Computed values

| crystal | symmetry | system | theory | remark | calculated E<sub>g</sub> [eV] | experimental value |
|---|---|---|---|---|---|---|
| Al<sub>3</sub>NP<sub>2</sub> | C222, No. 21 | +2% strain along the [100] axis, no transverse cell relaxation | DFT (PBEsol) | doubtful: the gap is so narrow that the bands may be crossed or inverted | 0.05 | - |
| TaPt2Se4Te2 | C2/m | - | DFT (PBE) | - | 0.00 | - |
| Zn<sub>2</sub>Cd<sub>2</sub>MgTe<sub>5</sub> | R3m, No. 160 | - | r2SCAN meta-GGA | - | 1.29 | - |
| RhIr2NbO8 | Imm2 | - | DFT (PBEsol) | - | 0.00 | - |
| C | Fd-3m | - | HSE03 | - | 5.07 | band gap = 5.47 eV (diamond, 300 K) |
| ScTaSe2Te2 | P3m1 | on the lattice of ScTaS2Te2 | DFT (PBE) | - | 0.00 | - |
| SnAg<sub>2</sub>Mn | Fm-3m, No. 225 | - | r²SCAN+rVV10 | - | 0.00 | - |
| InBAl<sub>2</sub>N<sub>4</sub> | P3m1, No. 156 | - | HSE06 hybrid DFT | - | 2.31 | - |
| Bi5SbSe4Te5 | Cm | - | HSE06@PBE | - | 0.35 | - |
| BaTiO3 | Amm2 | +2% biaxial strain in the (100) plane, other dimensions held | DFT-LDA | - | 2.31 | unstrained BaTiO3 (P4mm): band gap = 3.25 eV |
| ordered Ge<sub>0.5</sub>Si<sub>0.5</sub>O<sub>2</sub> | P-42<sub>1</sub>m, No. 113 | - | r2SCAN meta-GGA | - | 3.78 | - |
| PtMnTe<sub>2</sub> | Pmma, No. 51 | +2% [100] uniaxial strain | HSE06 hybrid DFT | - | 0.00 | - |
| Zn<sub>2</sub>CdMgO<sub>4</sub> | Pm, No. 6 | +4.5% shear, axes [100] and [010] | r2SCAN meta-GGA | - | 1.19 | - |
| SnGeSi<sub>2</sub>O<sub>8</sub> | Cmm2, No. 35 | - | HSE06@PBE | - | 4.47 | - |
| ZnLi<sub>2</sub>O<sub>2</sub> | P2<sub>1</sub>/c, No. 14 | - | DFT (PBE) | - | 2.36 | - |
| Ga<sub>4</sub>TeSe<sub>2</sub>S | Cm, No. 8 | (001)-plane biaxial strain: -2.4% | rev-vdW-DF2 | - | 0.32 | - |